First-principles data

InCuTe₂ (space group I4̄2d, tetragonal), missing Cu atom (v_Cu) by HSE06 hybrid DFT -> acceptor ionization energy (0/-) 0.04 eV, (0/-) thermodynamic transition level below the conduction band edge 0.98 eV
NASICON-type RbZr₂P₃O₁₂, missing Zr atom (v_Zr) by r²SCAN with HSE06 band edges -> (3-/4-) thermodynamic transition level above the valence band edge 3.58 eV, (3-/4-) thermodynamic transition level below the conduction band edge 2.74 eV
Lu₆Ge₄O₁₇ (space group P2/c, monoclinic), Lu self-interstitial (Luᵢ) by r²SCAN with HSE06 band edges (remark: further charges may be stable) -> (3+/+) thermodynamic transition level above the valence band edge 3.59 eV, (3+/+) thermodynamic transition level below the conduction band edge 1.78 eV
ZnY₂S₄ (space group Pnma, orthorhombic), S-on-Zn antisite (S_Zn) by r²SCAN with HSE06 band edges -> (2+/+) thermodynamic transition level above the valence band edge 0.75 eV, (2+/+) thermodynamic transition level below the conduction band edge 2.63 eV, (+/0) thermodynamic transition level above the valence band edge 0.98 eV, donor ionization energy (+/0) 2.41 eV, acceptor ionization energy (0/-) 1.30 eV, (0/-) thermodynamic transition level below the conduction band edge 2.09 eV
4H-SiC, B–Si defect pair (B_C–Si_C) by HSE06 hybrid DFT -> (+/0) thermodynamic transition level above the valence band edge 1.01 eV, donor ionization energy (+/0) 2.13 eV, acceptor ionization energy (0/-) 1.36 eV, (0/-) thermodynamic transition level below the conduction band edge 1.78 eV
TiSn2O4 (space group P42/mbc), interstitial O by r²SCAN with HSE06 band edges (remark: further charges may be stable) -> (0/2-) thermodynamic transition level above the valence band edge 1.04 eV, (0/2-) thermodynamic transition level below the conduction band edge 0.92 eV
InMg₂PN₄ (space group Pmn2₁, orthorhombic), missing N atom (v_N), site 4b at 0.21 0.82 0.1 by r²SCAN with HSE06 band edges -> acceptor ionization energy (0/-) 3.01 eV, (0/-) thermodynamic transition level below the conduction band edge 0.21 eV
Ba₂GeO₄ (space group P2₁/c, monoclinic), Ho on the Ba site (Ho_Ba), site 4e at 0.04 -0.0 0.3 by HSE06 hybrid DFT (remark: 4f levels left out) -> (+/-) thermodynamic transition level above the valence band edge 4.26 eV, (+/-) thermodynamic transition level below the conduction band edge 1.57 eV
LaBiCu2O2Se2 (space group P4mm), Mg on Cu's site by HSE06 hybrid DFT -> (+/0) thermodynamic transition level above the valence band edge 1.01 eV, donor ionization energy (+/0) 0.00 eV
Y₂BaSi₂O₇F₂ (space group P1̄, triclinic), La on the Ba site (La_Ba) by HSE06 hybrid DFT -> (+/0) thermodynamic transition level above the valence band edge 5.65 eV, donor ionization energy (+/0) 1.28 eV, acceptor ionization energy (0/-) 6.11 eV, (0/-) thermodynamic transition level below the conduction band edge 0.82 eV, (-/2-) thermodynamic transition level above the valence band edge 6.41 eV, (-/2-) thermodynamic transition level below the conduction band edge 0.52 eV
MgBa₂C₆O₆N₆ (space group R3̄, rhombohedral), missing O atom (v_O) by DD-RSH-CAM (remark: further charges may be stable) -> (2+/+) thermodynamic transition level above the valence band edge 1.34 eV, (2+/+) thermodynamic transition level below the conduction band edge 6.02 eV, (+/0) thermodynamic transition level above the valence band edge 3.28 eV, donor ionization energy (+/0) 4.08 eV, acceptor ionization energy (0/-) 6.41 eV, (0/-) thermodynamic transition level below the conduction band edge 0.94 eV
alpha-quartz SiO₂, C–Hf defect pair (C_Si–Hf_Si) by HSE06 hybrid DFT (remark: C_Si–Hf_Si can rearrange into a lower defect) -> (+/0) thermodynamic transition level above the valence band edge 1.04 eV, donor ionization energy (+/0) 6.74 eV